Calculated properties

| Crystal | Symmetry | Case | Theory | Remark | Result |
|---|---|---|---|---|---|
| CuSnSbSe3 | #11 | neutral Sb monovacancy (VSb), 24-atom supercell, elemental reference states | r2SCAN meta-GGA | - | formation energy 0.5 eV |
| RhCo | #10 | (0 0 1) surface plane, film thickness 6.3 Å | DFT-LDA | doubtful: it includes the strain energy of another functional's geometry | surface energy 2.7 J/m² |
| SnSi6C | P3m1 | neutral C-on-Si antisite (site 2 of 6), 32-atom cell, from the pure elements | DFT (PBEsol) | - | formation energy 1.2 eV |
| Sc2NbPt9 | #123 | substitutional Ir on the Pt site (IrPt) (site 2 of 4), 1 in every 18 substituted | r2SCAN+rVV10 | - | density of states within about 0.4 eV of the Fermi level 0.418 states/eV per atom |
| LaPdPb | P-62m | (10-10) surface, 20.1 Å film | HSE06 hybrid DFT | doubtful: it includes the strain energy of another functional's geometry | surface energy 1.0 J/m² |
| Sr2Ag4GaSn3 | C222 | Ba substituting for Sr, 1 in 6 | PET-OMat-S (machine-learned potential) | - | substitution energy -0.1 eV |
| TiNi3Al4 | #139 | (1 0 0) surface plane, film thickness 9.7 Å | DFT (PBEsol) | - | work function 4.6 eV |
| KAg2SbSe4 | I-42m | (100) surface, 14.0 Å film | HSE06 hybrid DFT | - | ionization potential 5.5 eV |
| As4Se3SBr4 | #8 | - | BEEF-vdW | - | formation energy -0.4 eV per atom |
| Ba2LaTaO6 | #148 | neutral O self-interstitial (O_{i}), 30-atom supercell, elemental reference states | DFT-LDA | doubtful: it includes the strain energy of another functional's geometry | formation energy 0.0 eV |
| 1T-NbS2 | P-3m1 | O substituting for S, 1 in 18 | DFT-LDA | - | density of states within about 0.4 eV of the Fermi level 0.489 states/eV per atom |
| ordered BaAl0.5Ga1.5O4 | #143 | - | r2SCAN meta-GGA | doubtful | hole mass (harmonic mean over directions) 2.464 m_e |
| SrInAlTe4 | P4/nbm | - | TM | doubtful: it includes the strain energy of another functional's geometry | formation energy -0.8 eV per atom |
| Cs2PbCl2Br2 | I4/mmm | (100) surface, 8.4 Å film | r2SCAN meta-GGA | - | ionization potential 5.5 eV |
| Hf4MoPd | #123 | - | HSE06 hybrid DFT | - | density of states within about 0.2 eV of the Fermi level 1.040 states/eV per atom |
| copper metagermanate (CuGeO3) | #14 | (0 1 0) surface plane, film thickness 6.8 Å | PBEsol+DMFT | - | largest lasting moment of a d shell in the paramagnet 0.870 μB; largest instantaneous moment of a d shell 0.947 μB |
| Ti5Se4 | #87 | (1 1 0) surface plane, film thickness 20.3 Å | OFR2 | - | work function 3.5 eV |
| MgHf4Zr5 | #123 | - | DFT-LDA | - | density of states within about 0.2 eV of the Fermi level 1.331 states/eV per atom |
| CaYIr | F-43m | (110) surface, 21.4 Å film | optB86b-vdW | doubtful: it includes the strain energy of another functional's geometry | surface energy 1.1 J/m² |
| Tl2MnSnTe4 | #121 | - | r2SCAN meta-GGA | not the ground state | largest spin moment on one atom 4.532 μB |
| MnCoPt6 | #123 | neutral Pt monovacancy (VPt) (next to 4 Mn and 8 Pt), 32-atom supercell, elemental reference states | DFT (PBEsol) | not the ground state | formation energy 1.7 eV |
| CsNiC2N2Cl | #139 | substitutional Au on the Ni site (AuNi) (next to 4 C), 1 in every 4 substituted | DD-r2SCANH | - | largest spin moment on one atom 1.737 μB |
| CaMg3Nb2N6 | P1 | - | DFT (PBEsol) | - | bulk modulus 143 GPa |
| gadolinium digermanate (Gd2Ge2O7) | #12 | - | HSEsol | - | mean electron effective mass 0.42 electron masses |
| Ca2YAu2AgIn3 | #8 | substitutional Hf on the Ca site (HfCa), 1 in every 6 substituted | AM05 | - | density of states within about 0.4 eV of the Fermi level 0.470 states/eV per atom |
| TiSnPtS6 | #146 | two-dimensional structure, number of layers: 1 | HSEsol | doubtful | ionization potential 7.1 eV |
| ordered Sn0.4Ge0.6Se0.4Te0.6 | #160 | (11-20) surface plane, film thickness 4.2 Å | SCAN | - | ionization potential 5.0 eV |
| calcium dioxide (CaO2) | #71 | - | LAK | - | volume 13 Å³ per atom |
| InLaSe3 | P21/m | - | MACE-MPA-0 (machine-learned potential) | - | highest zone-centre vibration of the computed cell 228.5 cm⁻¹ |
| K5AuCl4 | #12 | - | r2SCAN+D3(BJ)+SOC | - | hole mass (harmonic mean over directions) 2.051 m_e |
| Zr4ZnInC2 | #187 | (11-20) surface plane, film thickness 8.3 Å | DFT (PBEsol) | - | surface energy 1.9 J/m² |
| calcium metatantalate (CaTa2O6) | #12 | (0 1 0) surface plane, film thickness 3.8 Å | r2SCAN+D3(BJ)-ATM | - | surface energy 1.0 J/m² |